First-principles data

OH-terminated α-cristobalite SiO2(101) bearing 4.9 single Si–OH groups per square nanometer, surface O atom (bonded to H and Si, and to La of the adsorbate; 0.1 Å above the adsorbate-free surface's top heavy atom) beside intact adsorbed LaCp3, at a coverage of 0.61/nm² by HSE06 ΔSCF on r2SCAN+rVV10 geometries (remark: its lab check passed, but had no case like this) -> EB(O 1s) (adsorbate-free surface E_vac = 0, calibrated to one experimental line) 538.74 eV, oxygen 1s core-electron binding energy shift (ΔCEBE) from the same level in the substrate 0.79 eV
amorphous Al2O3 with 7.2 F per nm², surface O atom (bonded to Al, and to Ti of the adsorbate; 0.4 Å above the adsorbate-free surface's top heavy atom) beside intact adsorbed TiCl4, coverage 0.90 per nm² by r2SCAN ΔSCF on r2SCAN+rVV10 geometries (remark: its lab check passed, but had no case like this; one small patch, and a learned potential made the glass; the surface is metastable, as it has a lower form; partly dissociated, with a bond stretched by over 18%; a bond of the surface opens) -> EB(O 1s) (adsorbate-free surface E_vac = 0, calibrated to one experimental line) 537.27 eV, oxygen 1s core-electron binding energy shift (ΔCEBE) from the same level in the substrate -0.45 eV, ΔBE_initial(O 1s) vs. substrate peak 0.11 eV, screening component of the substrate-referenced oxygen 1s binding-energy shift -0.56 eV
clean a-InGaZnO4 slab, surface O atom (bonded to Ga, and to C of the adsorbate; level with the adsorbate-free surface's top heavy atom) beside intact adsorbed hexafluoroacetylacetone (enol), at a coverage of 0.86/nm² by PBEsol ΔSCF on r2SCAN+rVV10 geometries (remark: its lab check passed, but had no case like this; one small patch, and a learned potential made the glass; at best metastable, as a reacted form is lower; a bond of the surface opens) -> EB(O 1s) (adsorbate-free surface E_vac = 0, calibrated to one experimental line) 537.73 eV, oxygen 1s core-electron binding energy shift (ΔCEBE) from the same level in the substrate 1.64 eV
gaseous 1-methoxy-2-methyl-2-propanol (Hmmp), O atom (bonded to 2 C), isolated molecule by PBEsol ΔSCF on r2SCAN+rVV10 geometries -> O 1s CEBE (vs. vacuum, calibrated to one measured line) 538.71 eV, ΔBE(O 1s) vs. gas-phase H2O (reference O bonded to 2 H) -1.19 eV
clean m-ZrO2(-111), surface O atom (bonded to 2 Zr, and to Cl of the adsorbate; 0.1 Å above the adsorbate-free surface's top heavy atom) beside reacted Cl2 (split into Cl (on O) and Cl (on Zr)), at a coverage of 0.75/nm² by r2SCAN ΔSCF on r2SCAN+rVV10 geometries (remark: its lab check passed, but had no case like this; other products may be lower; less sure, as electrons probably drifted into a level that the hole pulls down) -> EB(O 1s) (adsorbate-free surface E_vac = 0, calibrated to one experimental line) 537.34 eV, oxygen 1s core-electron binding energy shift (ΔCEBE) from the same level in the substrate 2.19 eV, screening component of the substrate-referenced oxygen 1s binding-energy shift 0.66 eV
Ru(0001), with a quarter layer of O in hcp hollows (2×2), O atom (in C5CrO5; bonded to C, and to Ru of the surface; one of 2 alike) of reacted Cr(CO)6 (split into C5CrO5 (on Ru) and CO (on Ru)), coverage 0.99 per nm² by r2SCAN ΔSCF on r2SCAN+rVV10 geometries (remark: its lab check passed, but had no case like this; other products may be lower) -> EB(O 1s) (EF = 0, calibrated to one experimental line) 531.26 eV
OH/H-terminated Si(100)-(2×1) (one of each per dimer, all OH on the same side of the dimer row), O atom (in a molecule with no bond to the surface; bonded to H and C; accepting an H bond from O, donating an H bond to O) of intact adsorbed EtOH, at a coverage of 0.85/nm² by PBEsol ΔSCF on r2SCAN+rVV10 geometries -> EB(O 1s) (adsorbate-free surface E_vac = 0, calibrated to one experimental line) 537.17 eV
bare Ir(111) slab, O atom (bonded to H and O) of intact adsorbed H2O2, at a coverage of 0.98/nm² by r2SCAN ΔSCF on r2SCAN+rVV10 geometries (remark: at best metastable, as a reacted form is lower) -> EB(O 1s) (EF = 0, calibrated to one experimental line) 531.70 eV